DFT results

Q: What does DFT (r2SCAN) give for the W(Sc) defect (8-fold site) in orthorhombic Sc3CoCu2 [Cmmm] (16.7% W substitution)?
A: The density of states within about 0.4 eV of the Fermi level is 0.658 states/eV per atom, the spin polarisation near the Fermi level is 3.81 %, the net spin moment of the cell is 1.565 μB and the largest spin moment on one atom is 1.253 μB.

Q: What does vdW-DF-C09 give for the Nb(Ta) defect in orthorhombic TaWS4 [Pmmn] (on 1 of 4 sublattice sites)?
A: The density of states within about 0.4 eV of the Fermi level is 0.481 states/eV per atom.

Q: What does rMGGAC give for D022 NbPd3?
A: The density of states within about 0.4 eV of the Fermi level is 0.491 states/eV per atom.

Q: What does r2SCAN-L give for CsCl-type RhIn?
A: The density of states within about 0.4 eV of the Fermi level is 0.494 states/eV per atom.